Simulation summary

r2SCAN with HSE06 band edges predicts that a palladium antisite on the copper site in PdCuSbS₃ [P2₁2₁2₁] (in the growth limit that most favours this defect) has a formation energy with Fermi level in mid gap of 1.04 eV.
r2SCAN with HSE06 band edges predicts that a lead-for-bismuth substitution in lisiguangite (PtCuBiS₃) (in the growth limit that most favours this defect) has a formation energy with Fermi level in mid gap of 0.08 eV.